1. GeSi2O6 (C222), -0.8% biaxial strain in the (010) plane: PBEsol electron effective mass 0.54 mₑ
2. M'-YTaO4 (P2/c): BLYP electron effective mass 1.90 mₑ
3. HfGeO4 (Cmmm): PBE electron effective mass 0.34 mₑ
4. GaSe, 2D form: r2SCAN electron effective mass 0.17 mₑ
5. PtSnS4 (P2/m): PBE electron effective mass 0.46 mₑ
6. SnSiC2 (P63mc), +4.5% shear strain between [1-100] and [0001]: LDA (remark: doubtful) electron effective mass 0.32 mₑ
7. ordered MgIn0.5Ga1.5O4 (R-3m): PBEsol electron effective mass 0.27 mₑ
8. TaLaO4 (P2/c): RPBE electron effective mass 1.70 mₑ
9. A-type La2O3: LDA (remark: doubtful) electron effective mass 1.39 mₑ
10. Al3In3P4As2 (Cm), +0.8% (010) biaxial strain: PBEsol+D3 electron effective mass 0.13 mₑ
11. TiSi2O6 (C2), uniaxially strained by -2.4% along [010]: PBE (remark: doubtful) electron effective mass 6.51 mₑ
12. Al2GaAs3 (I-4m2), uniaxially strained by +2% along [001]: TASK (remark: doubtful) electron effective mass 0.33 mₑ
13. BaLi4Se2I2 (P4/mmm): PBEsol electron effective mass 0.56 mₑ
14. PbFCl-type BaFI: PBEsol+D3(BJ) electron effective mass 0.45 mₑ
15. Hf2Ba2N3Cl3 (P-4m2): PBE (remark: doubtful: the gap is so narrow that the bands may be inverted) electron effective mass 0.46 mₑ
16. AuLiI4 (P21/c), biaxially strained by +1.5% in the (001) plane, cell otherwise fixed: LAK electron effective mass 0.83 mₑ